{"formula": "aqueous-phase oxidation of GaCl2(H2O)-AsH2 (a model cluster for GaAs) with Br2 at the Ga-As bond", "case": "3 extra explicit H2O, [etchant] = 1 M, multistep oxidation pathway", "xc": "ωB97M-V/C-PCM//B3LYP-D4", "remark": "this method missed its lab check; the metal has fewer neighbors than in many solids, so may react far more easily than its film; the metal may hold too few waters; ωB97M-V's barriers on metals are below measured ones", "ΔG‡ at 25 °C (maximum rise in G from the reactants or any prior minimum) [kJ mol⁻¹]": 98.0, "log₁₀(k_TST/s⁻¹) per bond (25 °C, [etchant] = 1 M)": -4.4}
{"formula": "the gas-phase dissociative ionization e⁻ + MgH(OEt) → MgH + OEt⁺ (rearranged) + 2 e⁻", "xc": "CCSD(T)//ωB97X-D3(BJ)", "remark": "not checked against measurements", "thermochemical threshold at 0 K [eV]": 10.59}
{"formula": "bcc Cs", "case": "after r2SCAN structural relaxation", "xc": "HSE06 + Boltzmann transport with a constant relaxation time", "remark": "the same calculation in r2SCAN missed its lab check on Hall coefficients for a constant mean free path", "low-field Hall coefficient R_0 at T = 295 K [×10⁻¹⁰ m³/C]": -7.37}
{"formula": "sapphire (Al2O3)", "case": "Cu_i diffusion, path: the lowest for long-range travel within one plane, charge +1", "xc": "r2SCAN", "remark": "not checked against measurements", "migration barrier [eV]": 1.87, "pressure derivative of the migration barrier, dE_m/dP [Å^3]": 4.1, "rate of change of the diffusion barrier with equibiaxial tensile strain in the (001) plane [meV/%]": -113, "lower limit over orientations of the slope of hopping barrier versus tensile strain, uniaxial loading along [100] [meV/%]": -79, "maximum strain derivative of the migration barrier over orientations, uniaxial stress along [100] (tensile strain positive) [meV/%]": 12}
{"formula": "two H trapped at one O vacancy in amorphous In–Ga–Zn–O with an In:Ga:Zn cation ratio of 3:1:2", "case": "site-averaged value", "xc": "HSE06 (relaxed in HSE06) + transition-state theory with r2SCAN prefactors", "remark": "a learned potential made the glass; not checked against measurements; in r2SCAN it would probably ionise first at some sites", "log10 k_hop(100 °C) in s⁻¹, minimum-E_a H migration between metal cations, defect charge 0": 2.5, "log10 k_hop(250 °C) in s⁻¹, minimum-E_a H migration between metal cations, defect charge 0": 5.4, "log10 k_hop(400 °C) in s⁻¹, minimum-E_a H migration between metal cations, defect charge 0": 7.0}
{"formula": "cleavage of the Si-N bond in Si(NH2)2(OH)-NHSiH3 (Si3N4 cluster model) by aqueous F⁻ in the presence of NH4⁺", "case": "3 more waters included explicitly, 1 mol dm⁻³ etchant with its components already associated, proceeds associatively", "xc": "PBE0-D3(BJ)/SMD//B3LYP-D4", "remark": "this method missed its lab check; in ωB97M-V/SMD it lies below a neighboring minimum, so is no barrier from that side", "relative free energy of the second transition structure (H transfer) at 25 °C, with the sum of the isolated reactants set to zero [kJ mol⁻¹]": 19.8, "G(TS3, H transfer) − G(isolated reactants) at 25 °C [kJ mol⁻¹]": -3.5}
{"formula": "hydrogenated amorphous silicon carbonitride (a-SiCN:H, 39 at.% H, Si36N22C28H54 cell)", "case": "one CO2 molecule, at the bottleneck of one simulation cell, centered 2.18 Å from the nearest atom of the unperturbed glass, shortest guest–host contact O···H 2.37 Å", "xc": "r2SCAN+rVV10", "remark": "the glass is a bond-switching model; for the intact gas, which may also react with the glass; the top is approximate, as no saddle converged", "hop distance over the barrier [Å]": 2.8, "largest shift in position of a glass atom from before to after the hop [Å]": 0.6, "barrier height of that single hop above the higher of its two minima, at coarser numerical settings [eV]": 0.01, "migration energy E_m for that individual jump from its deeper side, computed with coarser settings [eV]": 0.32}
{"formula": "P42/nmc tetragonal ZrO2 containing 3.12% calcium and 3.12% molybdenum on the metal sites", "case": "fully relaxed, single Zr30CaMoO64 SQS", "xc": "r2SCAN", "remark": "not checked against measurements", "shortest axis of the pseudocubic unit cell [Å]": 5.101, "intermediate pseudocubic lattice parameter [Å]": 5.109, "length of the longest pseudocubic cell edge [Å]": 5.229}
{"formula": "interstitial Na in amorphous Al3O3N", "case": "in charge state +1, mean value across supercells", "xc": "RPA on r2SCAN's orbitals", "remark": "not checked against measurements; a learned potential made the glass; a lower path may be missing; from 1 of 2 cells", "barrier change versus r2SCAN for 10 Å migration from the most stable site [eV]": 0.01}
{"formula": "C15 LaRh2", "case": "after r2SCAN structural relaxation", "xc": "r2SCAN", "specific Sharvin conductance, (001) plane [×10¹⁵ S/m²]": 0.436, "specific Sharvin conductance, (110) plane [×10¹⁵ S/m²]": 0.411, "specific Sharvin conductance, (111) plane [×10¹⁵ S/m²]": 0.408}
{"formula": "m-ZrO2 (011) slab in vacuum (P21/c, 8 cation layers)", "case": "each face with 1 O exchanged for NH per 38 Å²", "xc": "PBEsol on r2SCAN+rVV10 geometries", "remark": "not checked against measurements; sensitive to the arrangement of H", "absolute difference in E_vac between the top and bottom surfaces [eV]": 0.00}
{"formula": "gas-phase reaction AlMe2Cl + HF → AlMeFCl + CH4", "xc": "transition-state theory on CCSD(T)//PBE0-D3(BJ)", "remark": "not checked against measurements; the reactants first form a complex; the barrier from the reactants' complex may be much higher", "decadic logarithm of the rate per molecule (s⁻¹) at T = 200 °C with 100 Pa of the co-reactant": 4.4, "decadic logarithm of the rate per molecule (s⁻¹) at T = 300 °C with 100 Pa of the co-reactant": 4.2, "decadic logarithm of the rate per molecule (s⁻¹) at T = 400 °C with 100 Pa of the co-reactant": 4.0}
{"formula": "star-C4 adsorbed on Al-terminated θ-CuAl2(001)", "case": "star-C4: three bare carbon atoms around a fourth", "xc": "r2SCAN+rVV10//rev-vdW-DF2", "remark": "the same calculation in rev-vdW-DF2 missed its lab check; the surface itself rearranges", "ΔE_form (ref. CH4(g) and H2(g)) [eV]": 9.30}
{"formula": "diamond cubic Si", "sg": "Fd-3m", "case": "C on Si's site next to interstitial Cr, charge 0, spin 2, about Cs symmetry, nucleus: Si with 4 Si at 2.31 to 2.39 Å and 1 Cr at 2.57 Å, 2.57 Å from the atom with the most spin", "xc": "r2SCAN on HSE06 geometries", "remark": "the isotropic part lacks core polarization", "²⁹Si Fermi contact term [MHz]": 7.36, "b(²⁹Si) (A∥ = a + 2b) [MHz]": 0.43}
{"formula": "InGaZnO4 (R3m) with H on 1.56% of the O sites (7.7×10²⁰ cm⁻³)", "case": "crystal with Ga and Zn in separate layers, periodic array of neutral dopants, site beside 1 Ga and 3 Zn, at the undoped r2SCAN lattice, no spin-orbit coupling", "xc": "LAK on r2SCAN geometries", "remark": "not checked against measurements", "Fermi-surface band velocity as a fraction of the undoped band's, corrected for folding by the dopant superlattice": 0.91, "spectral weight of the band crossing E_F after unfolding [%]": 94, "H-projected weight of the band at E_F [%]": 0.3, "Fermi-surface band character from the original atom on the dopant site, before substitution [%]": 0.7}
{"formula": "α-cristobalite SiO2(101) surface with 2.4 OSi(CH3)3 and 2.4 OH groups per nm²", "case": "C atom (bonded to 3 H and In; one of 3 alike) of intact adsorbed InMe3, coverage = 0.61/nm2", "xc": "r2SCAN on r2SCAN+rVV10 geometries", "remark": "one of several forms of this termination", "ground-state Bader charge of C [e]": -0.34, "C Bader charge (core-hole state, incl. hole charge) [e]": -1.23, "ΔN_Bader of the adsorbate (core-hole state minus ground state, overestimates charge transfer)": 0.11, "CLS_max − CLS_min for C 1s over like atoms (initial state) [eV]": 0.32}
{"formula": "Al3 Ti1", "sg": "I4/mmm, No. 139", "case": "point defect C_i, D0_22 structure", "xc": "RPBE", "remark": "not checked against measurements", "formation energy relative to the most stable C site in the extreme Al-rich limit, where a native defect has zero formation energy [eV]": 0.00, "formation energy relative to the most stable C site in the extreme Ti-rich limit, where a native defect has zero formation energy [eV]": 0.00, "formation energy relative to the most stable C site, at the midpoint of the chemical potential range [eV]": 0.00}
{"formula": "Mo(CO)6 on Si0.5Ge0.5(100)-(2×1):Cl, one Cl on every dimer atom", "case": "molecular adsorption, coverage 0.82 nm⁻²", "xc": "HSE06-D3//r2SCAN+rVV10", "remark": "not checked against measurements; one random arrangement of the alloy", "binding energy to the surface (negative if bound) [eV]": -0.48}
{"formula": "β-Si3N4(0001) with 6.0 OH and 6.0 NH per nm²", "case": "reaction O-H* + HfCl4 → O-HfCl3* + HCl (first ligand exchange), 1.50 nm² cell", "xc": "r2SCAN+rVV10", "remark": "this method missed its lab check on barriers; a lower path may exist", "activation barrier relative to the adsorbed state [eV]": 1.13, "ΔE‡ measured from the infinitely separated reactants [eV]": 0.10, "activation energy of the reverse reaction starting from an intermediate [eV]": 0.61, "overall reaction barrier, maximum energy rise from any state to a subsequent state, including product desorption [eV]": 1.30}
{"formula": "the gas-phase ion-pair formation e⁻ + InF3(SMe2) → InF2(SMe2)⁺ + F⁻ + e⁻", "xc": "PBE0-D3(BJ)//ωB97X-D3(BJ)", "remark": "not checked against measurements", "thermochemical threshold at 0 K [eV]": 8.55}
{"formula": "reaction Si3H8* + I* → SiH3SiH2SiH2* + HI* on Si-terminated ZrSi2(021) (axes c < a < b)", "xc": "harmonic transition-state theory on rev-vdW-DF2", "remark": "this method missed its lab check on barriers; a pose with a barely broken bond is lower; the barrier may be too low, as DFT didn't follow the whole path", "200 °C forward rate constant per site at unit coverages, log10(k/s⁻¹)": -2.1, "300 °C forward rate constant per site at unit coverages, log10(k/s⁻¹)": 0.5, "400 °C forward rate constant per site at unit coverages, log10(k/s⁻¹)": 2.3}
{"formula": "Ru", "sg": "P63/mmc, No. 194", "case": "surface step with line direction [-12-10] on the (10-10) plane, (40-41) vicinal slab, no reconstruction, step height 1 layer, terrace width 16.9 Å, short first interlayer spacing on the terrace, lowest-energy step-edge termination (PBEsol), minimum coordination number 8 at Ru, mean for Ru sites of coordination number 10 within 3.15 Å", "xc": "PBEsol", "outward displacement from the bulk position normal to the vicinal surface [Å]": -0.01, "average relative bond-length change Δd/d_bulk [%]": -0.7, "centre of gravity of the occupied d states referenced to the Fermi energy [eV]": -3.02}
{"formula": "gas-phase reaction MoS3⁻ → MoS2 + S⁻", "xc": "ωB97M-V//ωB97X-D3(BJ)", "remark": "not checked against measurements; unsure, as CCSD(T) disagrees", "energy change on dissociation at 0 K [eV]": 5.54}
{"formula": "AlN(0001) with 3/4 ML NH2 and 1/4 ML NH3 on the top-layer Al atoms", "case": "reaction N-H* + Ru(EtCp)2 → N-Ru(EtCp)* + EtCpH (Ru(EtCp)2 = bis(ethylcyclopentadienyl)ruthenium), 1.00 nm² slab cell, gas phase at 10 Pa", "xc": "transition-state theory on r2SCAN+rVV10", "remark": "this method missed its lab check on sticking probabilities; a lower path may exist; crowded by its periodic images; the polar slab has an unscreened field", "activation energy for reaction out of the adsorbed state from the Arrhenius equation at 250 °C [eV]": 3.41, "log₁₀ of the Arrhenius prefactor for the surface reaction starting from the adsorbed state, in s⁻¹, at 250 °C": 12.9, "lg(k/s⁻¹) for the reaction starting from the adsorbed state, 250 °C": -20.0}